First-principles data

Crystal  Case  Method  Remark  Adsorption energy (negative if bound) [eV]
NH$_3$ adsorbed on an amorphous Si$_2$N$_2$O surface terminated with 1.7 NH$_2$, 3.4 OH and 3.4 NH groups per nm²  molecularly adsorbed at 0.85 per nm²  HSE06-D3//r²SCAN+rVV10  not checked against measurements; one small patch, and a learned potential made the glass; the surface is metastable, as it has a lower form  -0.75